1. BBr3* dissociation to BBr2* + Br* at the (321) surface of molybdenum: harmonic transition-state theory on optB88-vdW//rev-vdW-DF2 (remark: the same calculation in rev-vdW-DF2 missed its lab check on barriers; no saddle, as the path falls straight to the products; a reactant or product has no intact minimum; further bonds break past the saddle) log10 of the backward rate constant in s⁻¹ (300 °C, per site at unit coverages) 3.8